Computed values

compound, symmetry, method, remark, Pugh's ratio B/G, longitudinal sound velocity [km s⁻¹], transverse acoustic velocity [km s⁻¹], average speed of sound [km s⁻¹], TD [K], "κph,min [W m-1 K-1]"
Fe3B4, Immm, DFT-r2SCAN, "metallic, and in good metals electrons carry most of the heat", 1.62, 8.63, 5.02, 5.57, 838, 2.7
hexagonal Mg3RuIr2Sn3, P-62m, DFT-r2SCAN, "metallic, and in good metals electrons carry most of the heat", 2.38, 4.57, 2.37, 2.65, 302, 0.76
orthorhombic Ba4Cu, Cmce, r²SCAN+rVV10, "metallic, and in good metals electrons carry most of the heat", 1.67, 2.26, 1.31, 1.45, 114, 0.19
orthorhombic Y3Pt4Si4, Immm, DFT-r2SCAN, "metallic, and in good metals electrons carry most of the heat", 3.30, 4.50, 2.09, 2.35, 264, 0.69
orthorhombic Ca3Au, Cmcm, DFT-r2SCAN, "metallic, and in good metals electrons carry most of the heat", 2.50, 3.20, 1.63, 1.83, 170, 0.35
LaScAg, P4/nmm, DFT-r2SCAN, "metallic, and in good metals electrons carry most of the heat", 3.29, 3.65, 1.70, 1.91, 189, 0.43
orthorhombic Hf2N2Se, Immm, DFT-r2SCAN, -, 2.05, 5.03, 2.74, 3.05, 350, 0.87
hexagonal MnRh6SiAs3, P-6m2, DFT-r2SCAN, "metallic, and in good metals electrons carry most of the heat", 3.13, 5.52, 2.61, 2.94, 357, 0.99
rhombohedral Ba2Hf7O16, R-3, DFT-r2SCAN, -, 2.18, 5.89, 3.14, 3.51, 445, 1.2
orthorhombic Y4GeO8, Pnma, DFT-r2SCAN, -, 2.26, 6.32, 3.33, 3.73, 466, 1.3
monoclinic KFePdO4, P2/m, r²SCAN+U, -, 1.91, 5.56, 3.09, 3.44, 422, 1.1
monoclinic Pd8InSb2, C2/m, DFT-r2SCAN, "metallic, and in good metals electrons carry most of the heat", 4.16, 4.12, 1.76, 1.98, 231, 0.65
orthorhombic Cd2ZnSe3, Imm2, r²SCAN+rVV10, -, 3.17, 3.85, 1.81, 2.04, 205, 0.47
orthorhombic CaLaSi3, Cmcm, DFT-r2SCAN, "metallic, and in good metals electrons carry most of the heat", 1.52, 5.93, 3.51, 3.89, 410, 0.91
orthorhombic Ba2PdO3, Immm, DFT-r2SCAN, -, 2.05, 4.85, 2.63, 2.94, 337, 0.83
α-Ge3N4, -, DFT-r2SCAN, -, 1.87, 7.79, 4.35, 4.85, 623, 1.7